Computed values

Co2NiGa in P4/mmm, #123, up-up-down-down spin configuration | r2SCAN | magnetization M: 0.00 μB per atom
Mg2Hg2SSe3 in R3m, +1.5% uniaxial strain along [1-100] | r2SCAN | atomic volume: 27.1 A^3/atom